Computed values

Calculations on a surface Ta atom (bonded to 10 Ta, and to Cl of the adsorbate; 0.1 Å above the adsorbate-free surface's top heavy atom; one of 3 alike) beside the adsorbed product of the step SiH2Cl2 → SiH2Cl* + Cl* on clean (110) surface of tantalum (adsorption density 0.81 nm⁻²) with r2SCAN on r2SCAN+rVV10 geometries (remark: the product may have lower forms) yield a ground-state q_Bader(Ta) of 0.11 e, a q_Bader(Ta) with the core hole (hole charge included) of -0.56 e and a full span of initial-state Ta 4f7/2 XPS shifts within the set of like atoms (highest − lowest) of 0.05 eV.
Calculations on an added Ta atom in NbSi2 [P6222] (having taken the site of one Nb, which it pushed off) with r²SCAN yield a Bader charge on Ta of 0.87 e, a local magnetic moment on Ta of 0 Bohr magnetons, a V_rel of 22.5 Å3, a shortest Ta-Si interatomic distance of 2.57 Å and a shortest Ta-Nb interatomic distance of 2.59 Å.